Calculated properties

Within r2SCAN meta-GGA, the (0001) face of Ta6Zn7 (space group R-3m) (terminated by 3 Zn, with Ta beneath) is found to have a work function of 4.93 eV. The (110) surface of HoAu4 (space group I4/m) (ending in Au over Au and Ho) was studied in r2SCAN meta-GGA, where its work function equals 4.80 eV. Chromium replacing scandium in ScGeSbO6 (space group P42nm) was studied in r²SCAN with HSE06 band edges (remark: further charges may be stable; Its formation energy is below zero at every Fermi level, so either the crystal takes up this defect in bulk, or a competing phase that would limit it isn't listed), where its transition level above valence band (+2/+1) equals 0.50 eV, its transition level below conduction band (+2/+1) equals 3.29 eV, its transition level above valence band (+1/0) equals 1.36 eV and its transition level below conduction band (+1/0) equals 2.43 eV. A randomly substituted solid solution of Zn(VxFe1−x)2O4 (x = 0.25) (space group Fd-3m) was studied in r²SCAN+U, where its mixing energy equals 3.0 meV/atom, its interaction parameter equals 0.056 eV per shared site, its net spin moment equals 0.00 μB/atom, its density equals 5.27 g/cm³ and its volume above Vegard's law equals 0.0 %. A zinc antisite on the tin site in chalcopyrite zinc tin phosphide (space group I-42d) (growth conditions giving the lowest defect formation energy) was studied in r²SCAN with HSE06 band edges (remark: further charges may be stable), where its formation energy with Fermi level at valence band top (charge -1) equals 1.97 eV and its formation energy with Fermi level at valence band top (charge -2) equals 2.20 eV. Within r²SCAN with HSE06 band edges, Hg on Rh's site in HgRh2Se4 (space group Fd-3m) (remark: further charges may be stable) is found to have a transition level above valence band (+1/-1) of 0.26 eV and a transition level below conduction band (+1/-1) of 0.69 eV. CeRh2P2 (space group P4/nmm) was studied in r2SCAN meta-GGA, where its formation energy equals -1.23 eV/atom. Oxygen replacing arsenic in RbGe3As3 (space group Pnma) (Wyck. 4c, x/a = 0.12, y/b = 0.25, z/c = 0.42) was studied in r²SCAN+rVV10 with HSE06 band edges (remark: further charges may be stable), where its emission width at 300 K (electron capture at charge +1) equals 0.22 eV. Within r²SCAN with HSE06 band edges, zirconium replacing yttrium in K-phase YSiO2N (space group C2/c) (4e site (0, 0.01, 0.25)) (remark: By its imaginary polar vibration the perfect crystal would distort at 0 K, and these numbers are for the undistorted form) is found to have a transition level above valence band (+1/0) of 4.73 eV and a transition level below conduction band (+1/0) of 1.04 eV. Within r2SCAN meta-GGA, a calcium-site vacancy in alpha-calcium fluoride (remark: the host may rearrange around v_Ca(+1); a lower state of v_Ca(+1) may be missing; the host may rearrange around v_Ca(0)) is found to have a transition level above valence band (+1/0) of 0.13 eV. Within r2SCAN meta-GGA, the (100) face of Hf2NbIn (space group P4/mmm) (terminated by 2 Hf, with NbIn beneath) is found to have a work function of 3.50 eV. Within HSE06 hybrid DFT, a selenium-site vacancy in BaAsSe3 (space group P21/c) (4e site (0.36, 0.5, 0.27)) is found to have a transition level above valence band (+1/0) of 0.15 eV and a transition level below conduction band (+1/0) of 2.26 eV. A silver-site vacancy in Ag2BeSiSe4 (space group I-4) (Wyck. 2c, x/a = 0, y/b = 0.5, z/c = 0.25) was studied in r²SCAN with HSE06 band edges, where its transition level above valence band (0/-1) equals 0.09 eV and its transition level below conduction band (0/-1) equals 2.35 eV. Within HSE06 hybrid DFT, the (100) face of C11H10Cl2CuIN2S2 (space group P-1) (Cl-terminated, with H beneath, from the bulk band edges) is found to have an ionization potential of 5.56 eV. Within r²SCAN+rVV10, the (100) face of MgCd2Se2S (space group Cmc21) (CdSe-terminated, with MgS beneath) is found to have a surface energy of 0.47 J/m2. Within r²SCAN+rVV10, a neutral sodium-site vacancy in Na3SbSe3 (space group P213) (under Na-rich growth conditions, 4a site at x = 0.08, y = 0.08, z = 0.08) is found to have a formation energy of 2.96 eV. Chlorine replacing oxygen in C6H7BrO3 (space group P212121) (at (0.18, 0.53, 0.74), Wyckoff 4a) was studied in r²SCAN+rVV10 with HSE06 band edges, where its transition level above valence band (+1/0) equals 1.04 eV, its transition level below conduction band (+1/0) equals 4.33 eV, its transition level above valence band (0/-1) equals 2.35 eV and its transition level below conduction band (0/-1) equals 3.01 eV. Within r²SCAN+rVV10 with HSE06 band edges, oxygen replacing bismuth in Sr4BiI5 (space group C2/m) is found to have a transition level above valence band (+1/0) of 0.77 eV, a transition level below conduction band (+1/0) of 1.21 eV, a transition level above valence band (0/-1) of 1.89 eV and a transition level below conduction band (0/-1) of 0.10 eV. Within RPA+ on HSE06's orbitals, H migration by the interstitial mechanism in SiC (4H, charge +1) (remark: this method missed its lab check) is found to have a migration barrier (within the (0 0 1) plane) of 0.60 eV. Within r2SCAN meta-GGA, the (0001) face of Sr6Ga5N (space group R-3c) (terminated by half a plane of Sr, with Ga beneath and, on the other side, terminated by half a plane of Sr, with 3 Ga beneath) is found to have a mean surface energy of 0.87 J/m² and a mean tensile surface stress averaged over directions of 0.6 N/m. The (011) surface of CrH16C8O2Br2 (space group P-1) (ending in H over 2 H, C, HC (out of H2C), HC, half a plane of H, C, H, O, H (out of H2C) and Br, from the bulk band edges) was studied in r²SCAN+rVV10, where its electron affinity equals 1.00 eV. The (100) face of ScGaO3 (space group C2/c) (Ga-terminated, with O beneath, from the bulk band edges) was studied in r2SCAN meta-GGA, where its electron affinity equals 3.75 eV. Within r2SCAN meta-GGA, the (10-11) surface of Ti3Ni4Zn (space group R-3m) (ending in half a plane of Zn over Ni) is found to have a tensile surface stress averaged over directions of 2.1 N/m. Within r²SCAN with HSE06 band edges, cobalt replacing bismuth in BaBiSbO6 (space group P-31c) (remark: further charges may be stable) is found to have a transition level above valence band (+1/0) of 1.15 eV, a transition level below conduction band (+1/0) of 2.21 eV, a transition level above valence band (0/-1) of 2.30 eV and a transition level below conduction band (0/-1) of 1.06 eV.